With DFT (PBE), we obtain for IrCoSi2 (P21) (-2.4% uniaxial strain along [001]) a V/N of 12.2 Å3/atom.
With DFT (PBEsol), we obtain for Cd₂STe (P3m1) a ρ of 5.434 g/cc, an average nearest-neighbour interatomic distance of 2.600 Å, a unit-cell edge length a of 4.354 Å, a c-axis lattice parameter of 7.157 Å and an average distance from the Cd site to its 4 nearest neighbors of 2.679 Å.
With DFT (r2SCAN), we obtain for an atomically thin sheet of PtAsF (remark: doubtful) an electron affinity χ of 4.22 eV.
Calculations on R-phase bismuth ferrite (+1.2% (0001) biaxial strain) with DFT (PBEsol) yield a unit-cell edge length a of 5.612 Å, a c-axis lattice parameter of 13.50 Å, a ρ of 8.468 g/cc, an average nearest-neighbour interatomic distance of 2.017 Å, a min. O–1NN distance of 1.946 Å and a first-shell O bond distance (max.) of 2.464 Å. In the lab, unstrained BiFeO3 (R3c) shows a density of 8.38 g/cm³ (bulk). In the lab, unstrained BiFeO3 (rhombohedral R3c) shows a = 5.58, c = 13.874 Å (powder, XRD Rietveld).